First-principles data

formula; system; functional; remark; result
the reaction CH3C(CH)OH* → CH2C(CH)OH* + H* on Rh(111); -; harmonic transition-state theory on r2SCAN+rVV10//rev-vdW-DF2; "the same calculation in rev-vdW-DF2 missed its lab check on barriers; the slab's lower magnetic state isn't used"; "log₁₀ of the forward rate constant kf (s⁻¹) at 200 °C 7.7; log₁₀ of the forward rate constant kf (s⁻¹) at 300 °C 8.6; log₁₀ of the forward rate constant kf (s⁻¹) at 400 °C 9.3; log10 of the site-normalized backward rate constant in s⁻¹ at unit coverages, 300 °C 5.9"
the reaction C2H5* + O* → CH3CH* + OH* on Ni(111); -; harmonic transition-state theory on r2SCAN+rVV10//rev-vdW-DF2; the same calculation in rev-vdW-DF2 missed its lab check on barriers; "log10 of the forward reaction rate per site in s⁻¹ at unit coverages and 200 °C 1.9; log10 of the forward reaction rate per site in s⁻¹ at unit coverages and 300 °C 3.9; log10 of the forward reaction rate per site in s⁻¹ at unit coverages and 400 °C 5.3; log10 of the site-normalized backward rate constant in s⁻¹ at unit coverages, 300 °C 2.5"
the reaction CH3C(O)2CHC(CH2)O* + O* → CH3C(O)2CHC(CH)O* + OH* on Ru(10-11); -; harmonic transition-state theory on r2SCAN+rVV10//rev-vdW-DF2; "the same calculation in rev-vdW-DF2 missed its lab check on barriers; close to its periodic image, so may depend on the cell's size"; "log10 of the forward reaction rate per site in s⁻¹ at unit coverages and 200 °C -2.9; log10 of the forward reaction rate per site in s⁻¹ at unit coverages and 300 °C -0.1; log10 of the forward reaction rate per site in s⁻¹ at unit coverages and 400 °C 1.8; log10 of the site-normalized backward rate constant in s⁻¹ at unit coverages, 300 °C 4.6"
surface step AlH(CH3)2Cl* + RuCl3* → Ru(CH3)Cl3* + AlH(CH3)Cl* on the aluminum-terminated (100) face of RuAl; -; harmonic transition-state theory on rev-vdW-DF2; "this method missed its lab check on barriers; a bond is so stretched that an adsorbate may be little more than its pieces; the barrier may be too low, as DFT didn't follow the whole path; a lower minimum lies just before the saddle"; "log10 of the forward reaction rate per site in s⁻¹ at unit coverages and 200 °C 7.1; log10 of the forward reaction rate per site in s⁻¹ at unit coverages and 300 °C 8.0; log10 of the forward reaction rate per site in s⁻¹ at unit coverages and 400 °C 8.6"
reaction CHNH2* → CHNH* + H* on Si-terminated ZrSi2(021) (axes c < a < b); -; harmonic transition-state theory on r2SCAN+rVV10//rev-vdW-DF2; the same calculation in rev-vdW-DF2 missed its lab check on barriers; "log₁₀ of the forward rate constant kf (s⁻¹) at 200 °C 5.5; log₁₀ of the forward rate constant kf (s⁻¹) at 300 °C 6.8; log₁₀ of the forward rate constant kf (s⁻¹) at 400 °C 7.7; log10 of the site-normalized backward rate constant in s⁻¹ at unit coverages, 300 °C 2.9"
the reaction MoO2I2* + BH2* → MoO2I* + BH2I* on Mo(110); -; harmonic transition-state theory on rev-vdW-DF2; "this method missed its lab check on barriers; no saddle, and the path may rise further; a reactant or product has no intact minimum"; "log10 of the forward reaction rate per site in s⁻¹ at unit coverages and 200 °C -3.7; log10 of the forward reaction rate per site in s⁻¹ at unit coverages and 300 °C -0.9; log10 of the forward reaction rate per site in s⁻¹ at unit coverages and 400 °C 1.1"
reaction Ir(EtCp)(CO)2* → Ir(CO)2* + (EtCp)* on Ir(111); -; harmonic transition-state theory on RPBE//rev-vdW-DF2; -; "log₁₀ of the forward rate constant kf (s⁻¹) at 200 °C 10.2; log₁₀ of the forward rate constant kf (s⁻¹) at 300 °C 10.7; log₁₀ of the forward rate constant kf (s⁻¹) at 400 °C 11.1; log10 of the site-normalized backward rate constant in s⁻¹ at unit coverages, 300 °C 5.8; log₁₀ of the surface reaction probability per collision from the gas phase at 300 °C -0.1"
the reaction NbCl5* + SiI3* → NbCl4* + SiClI3* on Si-terminated NbSi2(10-12); -; harmonic transition-state theory on rev-vdW-DF2; "this method missed its lab check on barriers; a lower path, on which other bonds change too, may exist; further bonds break past the saddle"; "log10 of the forward reaction rate per site in s⁻¹ at unit coverages and 200 °C 0.9; log10 of the forward reaction rate per site in s⁻¹ at unit coverages and 300 °C 2.9; log10 of the forward reaction rate per site in s⁻¹ at unit coverages and 400 °C 4.3; log10 of the site-normalized backward rate constant in s⁻¹ at unit coverages, 300 °C 9.3"
reaction iPr-amd* → CH3CH(CH3)NCCH3* + CH3CH(CH3)N* on Si-terminated CoSi2(111); iPr-amd: N,N'-diisopropylacetamidinate; harmonic transition-state theory on r2SCAN+rVV10//rev-vdW-DF2; the same calculation in rev-vdW-DF2 missed its lab check on barriers; "log₁₀ of the forward rate constant kf (s⁻¹) at 200 °C 3.9; log₁₀ of the forward rate constant kf (s⁻¹) at 300 °C 5.6; log₁₀ of the forward rate constant kf (s⁻¹) at 400 °C 6.7; log10 of the site-normalized backward rate constant in s⁻¹ at unit coverages, 300 °C 3.1"
Langmuir–Hinshelwood step Ti(C2H5)(CH3)Cl2* + H* → Ti(CH3)Cl2* + C2H6* on the Al-terminated (110) face of γ-TiAl; -; harmonic transition-state theory on RPBE//rev-vdW-DF2; a much lower path may exist; "log10 of the forward reaction rate per site in s⁻¹ at unit coverages and 200 °C 1.2; log10 of the forward reaction rate per site in s⁻¹ at unit coverages and 300 °C 3.4; log10 of the forward reaction rate per site in s⁻¹ at unit coverages and 400 °C 4.9"
SiBr2I* dissociation into SiBr2* and I* on the Si-terminated C49-TiSi2(021) surface (a < c < b); -; harmonic transition-state theory on rev-vdW-DF2; "this method missed its lab check on barriers; the surface itself rearranges; a bond is so stretched that an adsorbate may be little more than its pieces; a lower path, on which other bonds change too, may exist; the barrier may be far too high, as the path may not begin at the reactant's lowest pose"; "log₁₀ of the forward rate constant kf (s⁻¹) at 200 °C 7.8; log₁₀ of the forward rate constant kf (s⁻¹) at 300 °C 8.8; log₁₀ of the forward rate constant kf (s⁻¹) at 400 °C 9.4"
dissociation of adsorbed SiCl2CH3 into adsorbed CH3 and SiCl2 on Si-terminated hexagonal MoSi2(10-11); -; harmonic transition-state theory on RPBE//rev-vdW-DF2; -; "log₁₀ of the forward rate constant kf (s⁻¹) at 200 °C 2.2; log₁₀ of the forward rate constant kf (s⁻¹) at 300 °C 3.9; log₁₀ of the forward rate constant kf (s⁻¹) at 400 °C 5.2; log10 of the site-normalized backward rate constant in s⁻¹ at unit coverages, 300 °C 2.4"
the reaction NH3* + O* → NH2* + OH* on Al/Ni-terminated NiAl(110); -; harmonic transition-state theory on r2SCAN+rVV10//rev-vdW-DF2; the same calculation in rev-vdW-DF2 missed its lab check on barriers; "log10 of the forward reaction rate per site in s⁻¹ at unit coverages and 200 °C 4.3; log10 of the forward reaction rate per site in s⁻¹ at unit coverages and 300 °C 5.6; log10 of the forward reaction rate per site in s⁻¹ at unit coverages and 400 °C 6.5; log10 of the site-normalized backward rate constant in s⁻¹ at unit coverages, 300 °C 10.5"
the reaction CH3C(CH2)CH2* → tmm* + H* on Al-terminated θ-CuAl2(001); tmm: trimethylenemethane; harmonic transition-state theory on rev-vdW-DF2; this method missed its lab check on barriers; "log₁₀ of the forward rate constant kf (s⁻¹) at 200 °C 3.6; log₁₀ of the forward rate constant kf (s⁻¹) at 300 °C 5.3; log₁₀ of the forward rate constant kf (s⁻¹) at 400 °C 6.6; log10 of the site-normalized backward rate constant in s⁻¹ at unit coverages, 300 °C 2.7"
reaction CO* → C* + O* on Al-terminated Al3Ti(110); -; harmonic transition-state theory on rev-vdW-DF2; this method missed its lab check on barriers; "log₁₀ of the forward rate constant kf (s⁻¹) at 200 °C 5.0; log₁₀ of the forward rate constant kf (s⁻¹) at 300 °C 6.1; log₁₀ of the forward rate constant kf (s⁻¹) at 400 °C 7.0; log10 of the site-normalized backward rate constant in s⁻¹ at unit coverages, 300 °C -3.4; log₁₀ of the surface reaction probability per collision from the gas phase at 300 °C 0.0"
surface step Si2H6* + Cl* ⟶ SiH3SiH2* + HCl* on Mo3Si(110) terminated by Si; -; harmonic transition-state theory on rev-vdW-DF2; "this method missed its lab check on barriers; an adsorbate has partly split"; "log10 of the forward reaction rate per site in s⁻¹ at unit coverages and 200 °C 8.5; log10 of the forward reaction rate per site in s⁻¹ at unit coverages and 300 °C 9.2; log10 of the forward reaction rate per site in s⁻¹ at unit coverages and 400 °C 9.7; log10 of the site-normalized backward rate constant in s⁻¹ at unit coverages, 300 °C 12.2"
the reaction O2* → 2 O* on Ni/Si-terminated NiSi(111); -; harmonic transition-state theory on r2SCAN+rVV10//rev-vdW-DF2; "the same calculation in rev-vdW-DF2 missed its lab check on barriers; it probably has a faster way to split"; "log₁₀ of the forward rate constant kf (s⁻¹) at 200 °C 12.7; log₁₀ of the forward rate constant kf (s⁻¹) at 300 °C 12.8; log₁₀ of the forward rate constant kf (s⁻¹) at 400 °C 12.8; log10 of the site-normalized backward rate constant in s⁻¹ at unit coverages, 300 °C -27.1; log₁₀ of the surface reaction probability per collision from the gas phase at 300 °C 0.0"
reaction Co(tmeda)* → Co(CH3N(CH2)CH2CH2N(CH3)CH3)* + H* on Al/Co-terminated CoAl(110); tmeda: tetramethylethylenediamine; harmonic transition-state theory on r2SCAN+rVV10//rev-vdW-DF2; "the same calculation in rev-vdW-DF2 missed its lab check on barriers; the energy of spin polarization is rev-vdW-DF2's; the program warned about an electronic state; the slab's lower magnetic state isn't used"; "log₁₀ of the forward rate constant kf (s⁻¹) at 200 °C 4.9; log₁₀ of the forward rate constant kf (s⁻¹) at 300 °C 6.2; log₁₀ of the forward rate constant kf (s⁻¹) at 400 °C 7.2; log10 of the site-normalized backward rate constant in s⁻¹ at unit coverages, 300 °C 3.2"
surface reaction Ta(NH)F(ads) + H(ads) → Ta(NH)(ads) + HF(ads) on N-terminated ε-TaN(10-11); -; harmonic transition-state theory on optB88-vdW//rev-vdW-DF2; "the same calculation in rev-vdW-DF2 missed its lab check on barriers; a reactant or product has no intact minimum"; "log10 of the forward reaction rate per site in s⁻¹ at unit coverages and 200 °C -27.2; log10 of the forward reaction rate per site in s⁻¹ at unit coverages and 300 °C -19.9; log10 of the forward reaction rate per site in s⁻¹ at unit coverages and 400 °C -14.9"
the reaction SiClN(CH3)2* → SiN(CH3)2* + Cl* on Ni-terminated δ-Ni2Si(100) (axes b < a < c); -; harmonic transition-state theory on optB88-vdW//rev-vdW-DF2; the same calculation in rev-vdW-DF2 missed its lab check on barriers; "log₁₀ of the forward rate constant kf (s⁻¹) at 200 °C 9.7; log₁₀ of the forward rate constant kf (s⁻¹) at 300 °C 10.4; log₁₀ of the forward rate constant kf (s⁻¹) at 400 °C 10.9; log10 of the site-normalized backward rate constant in s⁻¹ at unit coverages, 300 °C 10.3"
loss of one H atom from adsorbed CH3 to the surface, forming CH2* and H*, on Al-terminated Al3Ta(110); -; harmonic transition-state theory on RPBE//rev-vdW-DF2; -; "log₁₀ of the forward rate constant kf (s⁻¹) at 200 °C -5.6; log₁₀ of the forward rate constant kf (s⁻¹) at 300 °C -2.6; log₁₀ of the forward rate constant kf (s⁻¹) at 400 °C -0.4; log10 of the site-normalized backward rate constant in s⁻¹ at unit coverages, 300 °C 4.1"
reaction (Cp)* → cyclo[CCHCHCHCH]* + H* on Si-terminated PtSi(011) (axes b < a < c); -; harmonic transition-state theory on RPBE//rev-vdW-DF2; no saddle, as the path falls straight to the products; "log₁₀ of the forward rate constant kf (s⁻¹) at 200 °C 2.0; log₁₀ of the forward rate constant kf (s⁻¹) at 300 °C 4.1; log₁₀ of the forward rate constant kf (s⁻¹) at 400 °C 5.5; log10 of the site-normalized backward rate constant in s⁻¹ at unit coverages, 300 °C 0.4"
dissociation of MoO2(HCl)NCl* into MoO2NCl* and HCl* on Mo/N-terminated β-Mo2N(001); -; harmonic transition-state theory on RPBE//rev-vdW-DF2; only an estimate, as no saddle converged; "log₁₀ of the forward rate constant kf (s⁻¹) at 200 °C 11.1; log₁₀ of the forward rate constant kf (s⁻¹) at 300 °C 11.2; log₁₀ of the forward rate constant kf (s⁻¹) at 400 °C 11.3; log10 of the site-normalized backward rate constant in s⁻¹ at unit coverages, 300 °C 11.1"
surface step CHCHCHCHC* + O* → CHCHCCHC* + OH* on the (0001) face of cobalt; -; harmonic transition-state theory on RPBE//rev-vdW-DF2; -; "log10 of the forward reaction rate per site in s⁻¹ at unit coverages and 200 °C -0.7; log10 of the forward reaction rate per site in s⁻¹ at unit coverages and 300 °C 1.7; log10 of the forward reaction rate per site in s⁻¹ at unit coverages and 400 °C 3.4; log10 of the site-normalized backward rate constant in s⁻¹ at unit coverages, 300 °C 5.2"